DFT results

According to GGA-PBEsol, BeCd2Te8Zn5 (R3m, #160) has an elastic constant C13 of 29.72 GPa, an elastic constant C33 of 92.98 GPa, an elastic constant C44 of 18.56 GPa, a Poisson's ratio (Hill average) of 0.307, a longitudinal speed of sound in a polycrystal of 3.659 km/s and a transverse speed of sound in a polycrystal of 1.932 km/s.
According to GGA-PBEsol, ZrPt2Cu (I4/mmm) has an elastic constant C13 of 174.0 GPa, an elastic constant C33 of 320.8 GPa, an elastic constant C44 of 97.89 GPa, a Poisson's ratio (Hill average) of 0.331, a longitudinal speed of sound in a polycrystal of 4.691 km/s and a transverse speed of sound in a polycrystal of 2.358 km/s.
At the BLYP level, Nb2ReZn (P4/mmm, #123) shows an elastic constant C13 of 152.2 GPa, an elastic constant C33 of 149.9 GPa, an elastic constant C44 of 73.02 GPa, a Poisson's ratio (Hill average) of 0.371, a longitudinal speed of sound in a polycrystal of 4.564 km/s and a transverse speed of sound in a polycrystal of 2.069 km/s.
According to r²SCAN, Ag2CuIn (P4/mmm, #123) has an elastic constant C13 of 83.19 GPa, an elastic constant C33 of 112.6 GPa, an elastic constant C44 of 42.07 GPa and a Poisson's ratio (Hill average) of 0.379.
At the GGA-PBEsol level, BaLaPd2 (P4/mmm, #123) shows an elastic constant C13 of 32.93 GPa, an elastic constant C33 of 91.50 GPa, an elastic constant C44 of 13.52 GPa, a Drude plasma energy (mean over directions) of 4.179 eV, a Drude plasma energy (in the basal plane) of 4.490 eV and a Drude plasma energy (along c) of 3.477 eV.
At the LDA level, BrCl2Cs (R-3m, #166) shows an elastic constant C13 of 5.33 GPa, an elastic constant C33 of 65.17 GPa, an elastic constant C44 of 6.07 GPa, a Poisson's ratio (Hill average) of 0.299, a longitudinal speed of sound in a polycrystal of 2.965 km/s and a transverse speed of sound in a polycrystal of 1.587 km/s.
At the GGA-PBEsol level, Ag2I4Mg (P-42m, #111) shows an elastic constant C13 of 14.36 GPa, an elastic constant C33 of 19.19 GPa, an elastic constant C44 of 9.71 GPa, a Poisson's ratio (Hill average) of 0.337, a longitudinal speed of sound in a polycrystal of 2.193 km/s and a transverse speed of sound in a polycrystal of 1.088 km/s.
According to GGA-PBEsol, ordered KLiSe0.5Te0.5 (P4mm, #99) has an elastic constant C13 of 16.09 GPa, an elastic constant C33 of 36.64 GPa, an elastic constant C44 of 12.23 GPa, a Poisson's ratio (Hill average) of 0.247, a longitudinal speed of sound in a polycrystal of 3.696 km/s and a transverse speed of sound in a polycrystal of 2.143 km/s.
According to HSE, CaLaZn (I4mm, #107) has an elastic constant C13 of 19.34 GPa, an elastic constant C33 of 46.51 GPa, an elastic constant C44 of 21.52 GPa, a Poisson's ratio (Hill average) of 0.213, a longitudinal speed of sound in a polycrystal of 3.576 km/s and a transverse speed of sound in a polycrystal of 2.160 km/s.
According to GGA-PBEsol, Co3Pt2 (R-3m, #166) has an elastic constant C13 of 143.6 GPa, an elastic constant C33 of 434.1 GPa, an elastic constant C44 of 100.9 GPa, a largest spin moment on one atom of 1.884 μB, a Poisson's ratio (Hill average) of 0.290 and a longitudinal speed of sound in a polycrystal of 5.284 km/s.
At the GGA-PBEsol level, AsBaH (R3m, #160) shows an elastic constant C13 of 22.16 GPa, an elastic constant C33 of 42.61 GPa, an elastic constant C44 of 24.82 GPa, a Poisson's ratio (Hill average) of 0.270, a longitudinal speed of sound in a polycrystal of 3.455 km/s and a transverse speed of sound in a polycrystal of 1.940 km/s.
According to GGA-PBEsol, ZnIn4P4S (R3m) has an elastic constant C13 of 38.53 GPa, an elastic constant C33 of 123.6 GPa, an elastic constant C44 of 27.33 GPa, a Poisson's ratio (Hill average) of 0.297, a longitudinal speed of sound in a polycrystal of 4.831 km/s and a transverse speed of sound in a polycrystal of 2.596 km/s.
According to GGA-PBEsol, AsYZn (P-6m2, #187) has an elastic constant C13 of 48.89 GPa, an elastic constant C33 of 126.2 GPa, an elastic constant C44 of 61.63 GPa, a Drude plasma energy (along c) of 2.203 eV, a resistivity times mean free path, ρλ (mean over directions) of 63.75 10⁻¹⁶ Ω m² and a resistivity times mean free path, ρλ (in the basal plane) of 66.34 10⁻¹⁶ Ω m².
At the GGA-PBEsol level, ordered CsNaS0.5Te0.5 (P4mm, #99) shows an elastic constant C13 of 14.58 GPa, an elastic constant C33 of 29.86 GPa, an elastic constant C44 of 7.76 GPa, a Poisson's ratio (Hill average) of 0.284, a longitudinal speed of sound in a polycrystal of 2.879 km/s and a transverse speed of sound in a polycrystal of 1.581 km/s.
According to GGA-PBEsol, ordered In0.4Al0.6P (I-4m2, #119) has an elastic constant C13 of 60.91 GPa, an elastic constant C33 of 110.2 GPa, an elastic constant C44 of 51.44 GPa, a Poisson's ratio (Hill average) of 0.285, a Vickers hardness (empirical estimate) of 5.950 GPa and a longitudinal speed of sound in a polycrystal of 6.146 km/s.
According to GGA-PBEsol, As2Li4Sr (R-3m, #166) has an elastic constant C13 of 10.74 GPa, an elastic constant C33 of 85.72 GPa, an elastic constant C44 of 26.67 GPa, a Poisson's ratio (Hill average) of 0.165, a longitudinal speed of sound in a polycrystal of 5.018 km/s and a transverse speed of sound in a polycrystal of 3.177 km/s.
According to rVV10, Sc2H2FBr3 (P3m1) has an elastic constant C13 of 10.60 GPa, an elastic constant C33 of 39.19 GPa, an elastic constant C44 of 6.84 GPa and a Poisson's ratio (Hill average) of 0.288.
According to HSE, CGeSc2 (R3m, #160) has an elastic constant C13 of 33.15 GPa, an elastic constant C33 of 257.9 GPa, an elastic constant C44 of 50.04 GPa, a Poisson's ratio (Hill average) of 0.232, a longitudinal speed of sound in a polycrystal of 6.777 km/s and a transverse speed of sound in a polycrystal of 4.004 km/s.
At the optB88-vdW level, LaNaTe2 (R-3m, #166) shows an elastic constant C13 of 23.20 GPa, an elastic constant C33 of 44.97 GPa, an elastic constant C44 of 21.44 GPa, a Poisson's ratio (Hill average) of 0.256, a longitudinal speed of sound in a polycrystal of 3.448 km/s and a transverse speed of sound in a polycrystal of 1.974 km/s.
According to GGA-PBEsol, LaSr (P-6m2, #187) has an elastic constant C13 of 8.33 GPa, an elastic constant C33 of 42.63 GPa, an elastic constant C44 of 10.74 GPa, a Drude plasma energy (mean over directions) of 2.761 eV, a Drude plasma energy (in the basal plane) of 2.635 eV and a Drude plasma energy (along c) of 2.998 eV.
At the GGA-PBEsol level, CuGaS2 (R-3m, #166) shows an elastic constant C13 of 49.09 GPa, an elastic constant C33 of 296.1 GPa, an elastic constant C44 of 4.65 GPa and a Poisson's ratio (Hill average) of 0.383.
At the GGA-PBEsol level, Li2InGaSe4 (I-4) shows an elastic constant C13 of 31.65 GPa, an elastic constant C33 of 50.75 GPa, an elastic constant C44 of 22.69 GPa, a Poisson's ratio (Hill average) of 0.316, a longitudinal speed of sound in a polycrystal of 3.570 km/s and a transverse speed of sound in a polycrystal of 1.852 km/s.
According to GGA-PBEsol, RhNiCd2 (P4/mmm) has an elastic constant C13 of 137.0 GPa, an elastic constant C33 of 177.9 GPa, an elastic constant C44 of 102.8 GPa, a Poisson's ratio (Hill average) of 0.335, a longitudinal speed of sound in a polycrystal of 4.621 km/s and a transverse speed of sound in a polycrystal of 2.303 km/s.
According to GGA-PBEsol, HI2K (I4/mcm, #140) has an elastic constant C13 of 5.63 GPa, an elastic constant C33 of 12.82 GPa, an elastic constant C44 of 3.88 GPa, a Poisson's ratio (Hill average) of 0.275, a longitudinal speed of sound in a polycrystal of 2.246 km/s and a transverse speed of sound in a polycrystal of 1.251 km/s.